Simulation summary

tetragonal beryllium tungstate(1 0 0) surface [I-4] by r2SCAN+rVV10 -> ionization energy 8.80 eV